First-principles data

optB88-vdW//r²SCAN+rVV10 predicts that the reaction Ru(tmm)(CO)3 → Ru(tmm)(CO)2* + CO* (Ru(tmm)(CO)3 = tricarbonyl(trimethylenemethane)ruthenium) at a full inhibitor layer of 1,3-diisopropylimidazol-2-ylidene (bound by IiPr → IiPr*; 1.3 per nm²) on Cu(111) (clean surface) (1.48 nm² supercell) (remark: not checked against measurements; the inhibitors move aside, over an unknown barrier; the top may be a constrained point on the way into the layer) has a transition-state energy relative to the separated reactants of 0.41 eV and a shift of the transition-state energy by the inhibitor, inhibited less uninhibited surface, each at its best site of 0.45 eV.

transition-state theory on r²SCAN+rVV10 predicts that MoCl5 adsorbed on a full inhibitor layer of 1,3-diisopropylimidazol-2-ylidene (bound by IiPr → C9H15N2* + ½ H2; 1.7 per nm²) on bare TiN(100) (1.78 nm² cell) (remark: not checked against measurements; its electronic state is in doubt; with estimated vibrations) has a k_B T² d ln k_des/dT for molecular desorption at 400 °C of 4.30 eV, a lg(A/s⁻¹) for desorption of the undissociated molecule, T = 400 °C of 18.7, a base-10 logarithm of the rate constant for desorption of the intact molecule in s⁻¹ at 250 °C of -22.7, a base-10 logarithm of the rate constant for desorption of the intact molecule in s⁻¹ at 400 °C of -13.5 and a base-10 logarithm of the rate constant for desorption of the intact molecule in s⁻¹ at 550 °C of -7.6.

HSE06-D3(BJ)//r²SCAN+rVV10 predicts that the reaction Mo(C6H6)(C6H6·H)* + H2 → Mo(C6H6·H)(H2)* + C6H6 (with the co-reactant's H-H bond parted) on methylated amorphous SiO2 (a model of SiOCH), with 2.8 Si-CH3 and 1.4 OH per nm², carrying the product of O-H* + Mo(C6H6)2 → O-Mo(C6H6)(C6H6·H)* (1.45 nm² supercell) (remark: not checked against measurements; a lower path may exist; one patch of a glass that a learned potential made; the slab may have a lower form) has a ΔE‡ (from the adsorbed state) of 0.83 eV and a transition-state energy relative to the separated reactants of 0.75 eV.

rev-vdW-DF2//r²SCAN+rVV10 gives dicarbonyl(cyclopentadienyl)cobalt adsorbed on a full inhibitor layer of acetylacetone (enol) (bound by Hacac → C5H7O2* + ½ H2; 2.7 per nm²) on Co(0001) (clean surface) (1.47 nm² supercell) (remark: not checked against measurements) an E_ads of the molecule (negative = bound) of -0.47 eV.

transition-state theory on r²SCAN+rVV10 gives the reaction [C6H5N]H* + Ru(EtCp)2 → [C6H5N]Ru(EtCp)* + EtCpH (Ru(EtCp)2 = bis(ethylcyclopentadienyl)ruthenium) at a full inhibitor layer of aniline (bound by aniline → C6H6N* + H*; 1.7 per nm²) on bare amorphous HfO2 (1.19 nm² cell, gas at 10 Pa) (remark: not checked against measurements; crowded by its periodic images; one patch of a glass that a learned potential made; with estimated vibrations) a log10 of the net rate per site in s⁻¹ at 150 °C, ignoring competing reactions of -28.0, a log10 of the net rate per site in s⁻¹ at 250 °C, ignoring competing reactions of -22.8 and a log10 of the net rate per site in s⁻¹ at 350 °C, ignoring competing reactions of -19.2.

transition-state theory on optB88-vdW//r²SCAN+rVV10 gives the reaction MoO2Cl2 → MoO2Cl* + Cl* on W(110) surface covered by half a monolayer of oxygen on triply coordinated sites in a (2×1) pattern (supercell area 1.13 nm², p_gas = 10 Pa) (remark: r2SCAN+rVV10 missed its lab check on sticking probabilities; a bond of the adsorbed molecule is much longer than in the gas; a lower path may exist; a structure isn't fully relaxed; other bonds change too) a k_B T² d ln k/dT for the reaction from the adsorbed state at 250 °C of 0.25 eV, a lg(k/s⁻¹) for the reaction starting from the adsorbed state, 250 °C of 11.0 and a lg(r_f / s⁻¹) per site, reverse reaction excluded, T = 250 °C of 4.2.

rev-vdW-DF2//r²SCAN+rVV10 predicts that MoO2Cl2 adsorbed on a full inhibitor layer of (dimethylamino)trimethylsilane (bound by SiMe3(NMe2) → SiC5H14N* + ½ H2; 2.2 per nm²), less one molecule per cell, on Ru(10-10) (clean surface) (0.92 nm² supercell) (remark: not checked against measurements; its electronic state is in doubt; r2SCAN+rVV10's magnetism here may be an artefact) has an E_ads of the molecule (negative = bound) of -3.65 eV.

transition-state theory on r²SCAN+rVV10 predicts that H2 adsorbed on a full inhibitor layer of 2,2,6,6-tetramethyl-3,5-heptanedione (enol) (bound by Hthd → C11H19O2* + ½ H2; 1.3 per nm²) on Mo(110) (clean surface) (1.54 nm² supercell) (remark: this method missed its lab check on layers' densities and losses; a bond of the adsorbed molecule is much longer than in the gas) has a k_B T² d ln k_des/dT for molecular desorption at 250 °C of 0.45 eV, a lg(A/s⁻¹) for desorption of the undissociated molecule, T = 250 °C of 14.5, a base-10 logarithm of the rate constant for desorption of the intact molecule in s⁻¹ at 150 °C of 9.2, a base-10 logarithm of the rate constant for desorption of the intact molecule in s⁻¹ at 250 °C of 10.2, a base-10 logarithm of the rate constant for desorption of the intact molecule in s⁻¹ at 350 °C of 10.9 and a base-10 logarithm of the rate constant for desorption of the intact molecule in s⁻¹ at 450 °C of 11.4.

optB88-vdW//r²SCAN+rVV10 gives the reaction Ge-H* + Ru(tmm)(CO)3 → Ge-Ru(CO)3(tmm·H)* (Ru(tmm)(CO)3 = tricarbonyl(trimethylenemethane)ruthenium) at a full inhibitor layer of (dimethylamino)trimethylsilane (bound by SiMe3(NMe2) + H* → SiC3H9* + C2H7N; 3.3 per nm²), less one molecule per cell, on Si0.5Ge0.5(100) surface with each dimer's Si bearing OH and its Ge bearing H, on alternate sides of the dimer row (1.22 nm² supercell) (remark: not checked against measurements; from a constrained structure, not a true saddle; one random arrangement of the alloy) a transition-state energy relative to the separated reactants of 0.69 eV, a ΔE‡ (from the adsorbed state) of 1.44 eV and a shift of the transition-state energy by the inhibitor, inhibited less uninhibited surface, each at its best site of -0.18 eV.

transition-state theory on HSE06-D3(BJ)//r²SCAN+rVV10 gives the reaction Hf(NMe2)4 → Hf(NMe2)3* + NMe2* (Hf(NMe2)4 = tetrakis(dimethylamido)hafnium) at a full inhibitor layer of 3-hexyne (bound by hexyne + H* → C6H11*; 2.7 per nm²), less one molecule per cell, on amorphous MoO3 with 4.1 OH per nm² (a model of molybdenum's native oxide) (1.46 nm² cell, gas at 10 Pa) (remark: not checked against measurements; a surface atom is drawn up, over an unknown barrier; from a constrained structure, not a true saddle; one patch of a glass that a learned potential made; with estimated vibrations) a lg(k/s⁻¹) for the reaction starting from the adsorbed state, 250 °C of 6.9.

transition-state theory on optB88-vdW//r²SCAN+rVV10 gives MoOCl4 adsorbed on Si(100)-(2×1):OH,H (one pair per dimer, OH confined to one side of the dimer row) (1.18 nm² supercell) (remark: not checked against measurements; an electron probably moves on adsorption) a k_B T² d ln k_des/dT for molecular desorption at 250 °C of 1.21 eV, a base-10 logarithm of the rate constant for desorption of the intact molecule in s⁻¹ at 150 °C of 2.6, a base-10 logarithm of the rate constant for desorption of the intact molecule in s⁻¹ at 250 °C of 5.3, a base-10 logarithm of the rate constant for desorption of the intact molecule in s⁻¹ at 350 °C of 7.2 and a base-10 logarithm of the rate constant for desorption of the intact molecule in s⁻¹ at 450 °C of 8.5.

transition-state theory on optB88-vdW//r²SCAN+rVV10 gives the reaction HfCl4 → HfCl3* + Cl* at a full inhibitor layer of butylphosphonic acid (bound by BuPO3H2 → PC4H10O3* + H*; 2.8 per nm²), less one molecule per cell, on wurtzite-type CoO(0001) surface with a bridging OH coverage of 5.7 nm⁻² (model of the native oxide of Co) (supercell area 1.40 nm², p_gas = 10 Pa) (remark: not checked against measurements; from a constrained structure, not a true saddle; no saddle was found; this method nearly closes the oxide's gap; with estimated vibrations) a lg(r_f / s⁻¹) per site, reverse reaction excluded, T = 250 °C of 4.1.

r²SCAN+rVV10 gives the reaction Ru(chd)(CO)3 → RuC9H8O3* (in which its C bonds to the surface's N; Ru(chd)(CO)3 = tricarbonyl(1,3-cyclohexadiene)ruthenium) on bare cubic TaN(100), distorted (1.54 nm² cell) (remark: not checked against measurements; a structure isn't fully relaxed; the ideal slab's distortion is peculiar to this cell) an energy change of reaction from isolated reactants to adsorbed products of -2.90 eV.

transition-state theory on rev-vdW-DF2//r²SCAN+rVV10 predicts that the reaction Ru(dmbd)(CO)3 → RuC9H10O3* (in which its C bonds to the surface's O; Ru(dmbd)(CO)3 = tricarbonyl(2,3-dimethylbutadiene)ruthenium) on adsorbate-free amorphous Al2O3 (supercell area 1.11 nm², p_gas = 10 Pa) (remark: this method missed its lab check on sticking probabilities; one patch of a glass that a learned potential made; the product can fall back, so it assumes a further step that takes 1 s) has a log10 of the net rate per site in s⁻¹ at 150 °C, ignoring competing reactions of -4.1, a log10 of the net rate per site in s⁻¹ at 250 °C, ignoring competing reactions of -6.4, a log10 of the net rate per site in s⁻¹ at 350 °C, ignoring competing reactions of -8.0 and a log10 of the net rate per site in s⁻¹ at 450 °C, ignoring competing reactions of -9.1.

transition-state theory on r²SCAN+rVV10 gives the reaction Ge2H6 → GeH2(GeH3)* + H* on clean germanium (100) surface with p(2×2) ordering of buckled dimers (supercell area 1.28 nm², p_gas = 10 Pa) (remark: this method missed its lab check on sticking probabilities; a lower path may exist) a k_B T² d ln k/dT for the reaction from the adsorbed state at 250 °C of 0.37 eV, a lg(A/s⁻¹) for the forward reaction of the adsorbed reactant, T = 250 °C of 11.8, a lg(k/s⁻¹) for the reaction starting from the adsorbed state, 250 °C of 8.2, a log10 of the back-reaction rate constant in s⁻¹ at 250 °C of -2.1 and a lg(r_f / s⁻¹) per site, reverse reaction excluded, T = 250 °C of 1.6.

transition-state theory on rev-vdW-DF2//r²SCAN+rVV10 gives the reaction MoH2(C5H5)* + H2 → MoH3* + CpH on hydroxylated monoclinic ZrO2(-111), with 4.5 bridging OH per nm², carrying the product of O-H* + MoCp2H2 → O-MoH2(C5H5)* + CpH (1.33 nm² cell, gas at 10 Pa) (remark: not checked against measurements; the saddle covers only part of the step) a k_B T² d ln k/dT for the reaction from the adsorbed state at 250 °C of 0.53 eV, a lg(k/s⁻¹) for the reaction starting from the adsorbed state, 250 °C of 5.3, a log10 of the back-reaction rate constant in s⁻¹ at 250 °C of 10.5 and a log10 of the reactive sticking probability at 250 °C of -14.0.

optB88-vdW//r²SCAN+rVV10 predicts that (1-ethyl-1,4-cyclohexadiene)(ethylbenzene)ruthenium adsorbed on 4H-SiC(0001) slab with every top-layer silicon atom terminated by one hydrogen atom (0.98 nm² supercell) (remark: not checked against measurements; crowded by its periodic images; on the hexagonally stacked one of this polytype's two terraces) has an E_ads of the molecule (negative = bound) of -1.01 eV.